Crystal  Symmetry  Functional  Remark  Mixing energy relative to Cs2MgBr4 and Cs2MgI4 in the I4/mmm structure [meV/atom]
MgCs2IBr3  No. 71  HSE  doubtful: it includes the strain energy of another functional's geometry  25.94
MgCs2I3Br  No. 71  vdW-DF-C09  -  -9.777
MgCs2I2Br2  No. 139  LDA  doubtful: it includes the strain energy of another functional's geometry  -26.24